Compound, Space group, System, Functional, Remark, Result
Cr3Mn3O8, C2/m, -, GGA-PBEsol, "not the ground state; doubtful: the moment doesn't fit the electron count, so bands are partly filled on this k-mesh", largest local spin magnetic moment μ_spin 3.984 μ_B
layered lithium chromium oxide, "R-3m, #166", "P_{O} defect, 1/14 substitution", r²SCAN, not the ground state, cell parameter a 2.965 angstrom; c 14.62 angstrom; average of the 6 shortest interatomic distances from the doping site 2.302 angstrom; relative change in volume per atom 5.626 %